First-principles data

r²SCAN gives Be4CdS5 (I-4m2, No. 119) a ρ of 3.151 g/cc, a nearest-neighbor distance averaged over all atoms of 2.162 Å, an a of 3.536 Å, a unit cell dimension c of 26.03 Å and a Be-site bond length averaged over the 4 nearest neighbours of 2.129 Å.

LDA gives Ru4Al3Sn (Im-3m, No. 229) (remark: doubtful: it includes the strain energy of another functional's geometry) an E_f of -0.49 eV atom⁻¹.

MACE-MPA-0 (machine-learned potential) predicts that TiWCoCu (Pmmm, No. 47) ([001] axis strained uniaxially by +2%) has a ΔE vs. the undeformed cell of 1.252 meV per atom and a uniaxial tensile stress (negative in compression) of 1.546 GPa.

r2SCAN+D3(BJ) gives zircon-type lutetium orthovanadate (I41/amd, No. 141) (uniaxial [110] strain of +2%, laterally clamped) a relative permittivity εr (electronic contribution, averaged over directions) of 4.102 and a zero-frequency electronic refractive index (directional average) of 2.025.

HSE predicts that Fe3GaSi2 (P6/mmm, No. 191) (under biaxial strain of +0.8% in the (0001) plane) has a net magnetic moment μ of 0.00 μ_B/atom.

PET-OMat-S (machine-learned potential) gives NiAuBi2 (P-3m1) a bulk modulus B of 77 GPa.

HSE predicts that CsMg4PAs2 (P4/mmm) (+2% biaxial strain in the (100) plane) has a calculated Eg (direct) of 1.998 eV, a ΔE vs. the undeformed cell of 4.432 meV per atom and an average in-plane stress (tensile positive) of 1.295 GPa.

GGA-PBEsol predicts that Al3As2Sb (P3m1, No. 156) has a shear sound speed (polycrystalline) of 2.996 km s⁻¹ and a Debye temperature ΘD from the average sound velocity of 340.1 K.

HSE gives RuNi2Ag (R-3m) a D(E) averaged from about 0.2 eV below to about 0.2 eV above EF of 0.573 states/eV per atom and an average Fermi velocity of 5.840 10⁵ m/s.

GGA-PBEsol gives Cu3AsS4 (P-43m, No. 215) (+3% (111) biaxial strain, out-of-plane dimension fixed) a minimum optical phonon frequency ω_min at the Γ point (imaginary modes negative) of 82.15 1/cm.

PET-OMat-S (machine-learned potential) predicts that Mg6ZnO7 (R-3m, No. 166) (remark: without LO-TO splitting) has a highest Γ-point phonon frequency of 660 1/cm.

GGA-PBEsol gives Ti6PtAs2 (P-62m) a V/N of 15.9 Å^3/atom.